Calculated properties

formula  symmetry  method  theoretical E<sub>g</sub> [eV]
tetragonal CaLa<sub>2</sub>Sc  #123  r²SCAN  0.00
monoclinic KSnF<sub>5</sub>  #15  HSE06  7.21
NiAs-type zirconium monotelluride  #194  HSE06  0.00
orthorhombic TaNb<sub>6</sub>Pt  #38  r²SCAN  0.00